Simulation summary

[DFT (PBEsol)] A15 V3As [Pm-3n], (221) surface: vacuum work function = 3.98 eV